DFT results

## ZrSn2O6 (space group P42/mnm)
DD-r2SCANH with spin-orbit coupling results
computed band gap: 5.3 eV

## Cu1 Ni2 Y1 Zn2 (space group Cmmm)
PBEsol results
net magnetic moment: 0.0 μB/atom

## Ag1 Zn3 (space group P6̄m2)
r2SCAN results
phonon-limited resistivity at 300 K: 6 μΩ cm

## Be1 Si1 Te1 Zr2 (space group P6̄m2)
r2SCAN results
volume: 18 Å³/atom

## (101̄0)-oriented Cu3 Ga1 surface (space group P6₃/mmc)
r2SCAN results
surface energy: 1.2 J/m2

## Ga1 Ge1 Ir1 (space group P4mm)
PBEsol results
shear modulus: 58 GPa
Young's modulus: 155 GPa

## (201)-oriented ullmannite-type IrSbS surface
r2SCAN+D4 results
surface energy: 1.8 J/m2

## (311)-oriented C15 Laves phase BaPd₂ surface (space group Fd3̄m)
r2SCAN+rVV10 results
work function: 2.9 eV

## Bi6TeO12 (space group R-3)
r2SCAN results
volume: 16 Å³/atom

## Hf1 Pd2 S4 Se2 (space group P3̄m1), start: r²SCAN, carriers: electrons
G0W0 from r2SCAN results
electron mass by G0W0, in the lightest direction: 0.62 mₑ
electron mass by G0W0, in the heaviest direction: 3.81 mₑ
assured density-of-states mass of the electrons by G0W0: 2.19 mₑ
complexity factor of the electrons by G0W0: 9
assured complexity factor of the electrons by G0W0: 7.7

## P1 Si2 Ti6 (space group P6̄2m)
r2SCAN results
formation energy: -0.9 eV/atom

## Ga2 Mg6 N1 (space group P4/mmm)
r2SCAN results
volume: 17 Å³/atom

## Hf2 N4 Nb1 Sc1 (space group Cmmm)
r2SCAN results
shear modulus: 168 GPa
Young's modulus: 419 GPa

## ReB2-type RuB2 (space group P63/mmc), spin-orbit: if heavy
r2SCAN results
phonon-limited resistivity at 300 K along the best direction in r2SCAN, with any correction for spin-orbit coupling: 16.03 μΩ cm
ratio of the highest to the lowest resistivity by direction in r2SCAN, with any correction for spin-orbit coupling: 5.88
phonon-limited resistivity at 77 K by Ziman's formula in r2SCAN, with any correction for spin-orbit coupling: 3.22 μΩ cm
rise of the phonon-limited resistivity with temperature at 300 K in r2SCAN, with any correction for spin-orbit coupling: 0.429 % per K
Drude lifetime of the electrons at 300 K in r2SCAN, with any correction for spin-orbit coupling: 10.0 fs
plasma energy in r2SCAN, with any correction for spin-orbit coupling: 3.70 eV

## Bi4 Pb7 Te13 (space group P1̄), temperature: 600, bands: hse06, carriers: electrons, doping: 19
strained cells' levels (r2SCAN, without spin-orbit coupling) results
electrons' deformation potential: 1.7 eV

## BSe (space group R3m)
HSE06+D3 results
computed least direct gap: 3.87 eV
density: 4.82 g/cm³
energy above competing phases: 27 meV/atom

## CdGa30P30S (space group R3)
r2SCANh results
computed band gap with spin-orbit coupling: 2.29 eV
density: 4.17 g/cm³
energy above competing phases: 14 meV/atom

## Be5 Ni6 Zn3 (space group P4/mmm)
phonons alone in PBEsol, at 300 K results
mean free path of electrons at 300 K: 17.8 nm

## Bi1 Cs2 Sb1 (space group P2₁2₁2₁)
HSE06 results
computed least direct gap: 0.86 eV
computed band gap with spin-orbit coupling: 0.71 eV

## Li1 P3 Si1 (space group P4̄2₁m)
HSE06 results
volume: 19 Å³/atom

## N3 Nb2 Sc1 (space group R3̄m)
r2SCAN results
shear modulus: 210 GPa
Young's modulus: 509 GPa

## Ge4 Ir3 Ni1 (space group Pm)
r2SCAN results
density: 12.70 g/cm³
energy above competing phases: -2 meV/atom
cohesive energy: 5.51 eV/atom
states at Fermi level: 0.31 per eV per atom

## ordered Mg₀.₇₅Cd₀.₂₅S (space group P4̄3m)
r2SCAN results
lattice thermal conductivity in its best direction at 300 K by the Boltzmann equation in r2SCAN: 12.69 W/(m K)

## Ba2 Hg1 Te3 (space group Pnma), temperature: 300
Boltzmann equation in r2SCAN results
mean lattice thermal conductivity at 300 K by the Boltzmann equation in r2SCAN: 0.57 W/(m K)
lattice thermal conductivity in its worst direction at 300 K by the Boltzmann equation in r2SCAN: 0.44 W/(m K)
ratio of the best direction's lattice thermal conductivity to the worst's at 300 K by the Boltzmann equation in r2SCAN: 1.66
mean width of the phonons, as a share of their frequency, at 300 K by the Boltzmann equation in r2SCAN: 3.92 %
share of the lattice thermal conductivity that is tunnelling between modes at 300 K by the Boltzmann equation in r2SCAN: 22.61 %

## Si1 Zr1 (space group I4₁/amd)
r2SCAN results
resistivity at 300 K of a square wire 8 nm wide in r2SCAN: 41.4 μΩ cm

## Dy6 Hf1 Mg1 S14 Sc2 (space group Pm)
r2SCAN+rVV10 results
volume: 21 Å³/atom

## Au1 Bi2 Hf5 (space group Cmcm)
r2SCAN+rVV10 results
net magnetic moment: 0.0 μB/atom

## MnVSiO4 (space group Imma)
r2SCAN+U results
shear modulus: 94 GPa
Young's modulus: 244 GPa

## (010)-oriented Ga2 Si4 Sr1 surface (space group Cmc2₁)
r2SCAN results
remark: perhaps lowered by a distortion
surface energy: 0.9 J/m2

## Cu2 Gd2 La2 Mn1 O10 (space group P2₁/c)
r2SCAN+U results
remark: without LO-TO splitting
highest zone-center phonon frequency: 673 cm-1

## Ag1 Li15 Mg9 Pd11 Sn12 (space group P3m1), wavelength: 633, thickness: 10
PBEsol, for the best-conducting or the mean polarisation results
energy of the lowest plasmon for the best-conducting or the mean polarisation: 1.97 eV

## C6 Ti1 V5 (space group C2/m)
r2SCAN results
bulk modulus: 311 GPa